{"formula": "melt-quenched amorphous InGaZnO4 (quench rate 270 K/ps)", "case": "O atom (bonded to 2 Ga and 1 Zn; 2.99 Å from the defect) at an O vacancy (charge 0; the missing O was bonded to 1 In, 2 Ga and 1 Zn; nearest metals Ga at 1.5 Å, Zn at 1.7 Å, Ga at 2.4 Å, In at 2.5 Å and In at 3.5 Å)", "xc": "r²SCAN", "remark": "such values missed their lab check; a learned potential made the glass; the sign means little, as η is near 1", "C_Q(¹⁷O) [MHz]": 5.38, "asymmetry parameter of the nuclear quadrupole interaction": 0.90}